DFT results

| Formula | Symmetry | System | observed | Functional | Remark | Result |
|---|---|---|---|---|---|---|
| Ge3O4(010) surface | Pbam, orthorhombic | 12.5 Å thick film | - | hybrid DFT (HSE06) | - | average nearest-neighbor distance 1.904 Å; film thickness t from the outermost nuclear positions 11.06 Å; closest atom–atom distance 1.797 Å |
| ZrPt2Si2 | P4/nmm, tetragonal | Zr_i^0, 40-atom host supercell | - | DFT (r2SCAN) | doubtful | electronic density of states near the Fermi level (within about 0.4 eV) 0.396 states/eV per atom |
| LaZr2Ga2(100) surface | I4/mmm, tetragonal | 6.4 Å thick film | - | DFT (PBEsol) | - | electronic density of states near the Fermi level (within about 0.2 eV) 1.280 states/eV per atom |
| Rb2TeN2 | C2/c | neutral Rb vacancy, 30-atom cell, from the pure elements | - | DFT (PBEsol) | - | formation energy E_f 2.70 eV |
| Sc3Ir2Sn(101) surface | P4/mmm, tetragonal | 9.0 Å thick film | - | DFT (r2SCAN) | - | vacuum work function 3.52 eV |
| ZrNbTaAu2 | Cmcm, orthorhombic | - | - | DFT (PBEsol) | - | E_f -0.29 eV per atom |
| ZrTiPd(100) surface | P4/nmm, tetragonal | 7.9 Å thick film | - | DFT (PBEsol) | - | surface energy σ 2.17 J/m2 |
| Au3Ga2Al(001) surface | Pmmn, orthorhombic | 5.2 Å thick film | - | hybrid DFT (HSE06) | - | computed electronic band gap 0.00 eV |
| Al4P2AsSb | I-4, tetragonal | Al_As^0, 40-atom host supercell | - | PBEsol0 | - | computed E_gap (HOMO-LUMO) 1.216 eV |
| Fe7PdB4 | Imma, orthorhombic | middle dopant pair | - | HSEsol | - | electronic density of states near the Fermi level (within about 0.4 eV) 0.310 states/eV per atom; near-EF spin polarization -22.89 %; net magnetic moment of the simulation cell (spin only) 36.88 Bohr magnetons; largest atomic spin magnetic moment 2.974 Bohr magnetons |
| MoO3-II | P21/m, monoclinic | Pd_Mo, 1-in-8 replacement | undoped MoO3 (α, orthorhombic): band gap = 3.0 eV (bulk, approximate value) | hybrid DFT (HSE06) | - | computed width of the largest electronic gap close to EF 2.383 eV; computed E_gap (HOMO-LUMO) 2.383 eV; net magnetic moment of the simulation cell (spin only) 2 Bohr magnetons; largest atomic spin magnetic moment 0.857 Bohr magnetons |
| CdCN2 | R-3m, rhombohedral | - | - | N12-SX | - | computed width of the largest electronic gap close to EF 3.803 eV; computed E_gap (HOMO-LUMO) 3.803 eV |
| HfTiN2(001) surface | I41/amd, tetragonal | 8.7 Å thick film | - | DFT-LDA | - | computed electronic band gap 0.00 eV |
| ZnSe(110) surface | P42/mnm, tetragonal | 12.1 Å thick film | ZnSe (F-43m): surface energy = 0.6 J/m² ((110) face, fracture energy, fracture experiments) | DFT (PBEsol) | doubtful: the cell's symmetry or starting geometry may have kept it from a lower structure | surface energy σ 1.22 J/m2 |
| Cu3BiS4 | I-42m, tetragonal | H_i^0, 32-atom host supercell | - | DFT (r2SCAN) | - | electronic density of states near the Fermi level (within about 0.4 eV) 0.547 states/eV per atom |
| CdGaSbSe | R3m, rhombohedral | S_Sb, 1-in-13 replacement | - | SevenNet-l3i5 (machine-learned potential) | - | substitutional energy -0.35 eV |
| In2Au2Sn | P-3m1, trigonal | Cu_Au, 1-in-12 replacement | - | DFT (r2SCAN) | - | substitutional energy 0.70 eV |
| Bi3SeS3 | P21/m | (010) surface, 9.6 Å film | - | DFT (PBEsol) | - | electronic density of states near the Fermi level (within about 0.2 eV) 0.176 states/eV per atom |
| Sr5InGa5 | P-6m2 | neutral He interstitial, 33-atom cell, from the pure elements | - | DFT (r2SCAN) | doubtful: it includes the strain energy of another functional's geometry | formation energy E_f 1.35 eV |
| Cd4Hg2S3Se3 | Pmm2, orthorhombic | V_Cd^0 (site 4 of 4), 24-atom simulation cell, with respect to the elemental phases | - | DFT (PBEsol) | - | formation energy E_f 3.69 eV |
| HfRu2FeC | P2/m, monoclinic | Nb_Hf, 1-in-6 replacement | - | DFT-LDA | doubtful: it includes the strain energy of another functional's geometry | substitutional energy 1.23 eV |
| HfSnGe2O8 | C2/m | - | - | hybrid DFT (HSE06) | - | lattice parameter a 9.227 Å; lattice parameter b 6.083 Å; lattice parameter c 4.611 Å |
| Y3In3TiS8 | R-3m, rhombohedral | Ti_In^0, 30-atom simulation cell, with respect to the elemental phases | - | DFT (r2SCAN) | - | formation energy E_f -0.08 eV |
| RhSbS(001) surface | P213, cubic | 12.0 Å thick film | - | r2SCAN+rVV10 | - | VBM depth below vacuum 5.06 eV |